DFT results

When a Ti-on-Sc substitution in ScZnSi [P6̄m2] (x_Ti = 25%) is calculated with r²SCAN+D3(BJ)-ATM, the density of states N(E) averaged over approximately E_F ± 0.4 eV is 0.384 states/eV per atom.
When Co substituting for Au in AuSbTe2 [R3m] (1 in 7) is calculated with DFT (PBE), the density of states N(E) averaged over approximately E_F ± 0.4 eV is 0.567 states/eV per atom.
We ran DFT (PBEsol) on Ti₃CoNi₄Si₄ [Pm] and found that its density of states N(E) averaged over approximately E_F ± 0.4 eV is 0.735 states/eV per atom.
When a Cu-on-Pd substitution in PdSe₂ [Pa3̄] (1 out of 8) is calculated with PW91, the density of states N(E) averaged over approximately E_F ± 0.4 eV is 0.548 states/eV per atom.
When rutile CrO2 [P42/mnm] is calculated with DFT (PBEsol), the density of states N(E) averaged over approximately E_F ± 0.4 eV is 0.329 states/eV per atom, the electron spin polarization in an energy window around E_F is 96.71 % and the maximum spin magnetic moment on a single atom is 1.716 Bohr magnetons.
When neutral Si on the Ta site (site 2 of 2) in Ta₃NbSi₄C₈ [I4̄m2] (simulation box of 32 atoms) is calculated with WC, the density of states N(E) averaged over approximately E_F ± 0.4 eV is 0.473 states/eV per atom.
When Se substituting for P in Cs2TiPS [P2/m] (1 in 5) is calculated with DFT (r2SCAN), the density of states N(E) averaged over approximately E_F ± 0.4 eV is 0.564 states/eV per atom, the electron spin polarization in an energy window around E_F is 38.76 %, the total magnetic moment per cell is 7.594 Bohr magnetons and the maximum spin magnetic moment on a single atom is 1.105 Bohr magnetons.
When neutral Mo on the Ta site in TaMoN₂ [P6̄m2] (simulation box of 36 atoms) is calculated with DFT (PBE), the density of states N(E) averaged over approximately E_F ± 0.4 eV is 0.440 states/eV per atom.
We ran DFT (r2SCAN) on a Cu-on-Fe substitution (site 3 of 4) in Fe₇Co₄Ni₃ [P4/mmm] (x_Cu = 7.14%) and found that its density of states N(E) averaged over approximately E_F ± 0.4 eV is 0.695 states/eV per atom, its electron spin polarization in an energy window around E_F is -61.23 %, its total magnetic moment per cell is 57.44 Bohr magnetons and its maximum spin magnetic moment on a single atom is 3.081 Bohr magnetons.
When a Cd-on-Zn substitution in NaTl-type LiZn (1 out of 16) is calculated with DFT (PBEsol), the density of states N(E) averaged over approximately E_F ± 0.4 eV is 0.323 states/eV per atom.
When the neutral In self-interstitial in YInN₂ [P4/mmm] (simulation box of 32 atoms) is calculated with DFT (PBEsol), the density of states N(E) averaged over approximately E_F ± 0.4 eV is 0.119 states/eV per atom.
When La₂Al₂I [P6₃/mmc] is calculated with rSCAN, the density of states N(E) averaged over approximately E_F ± 0.4 eV is 0.425 states/eV per atom.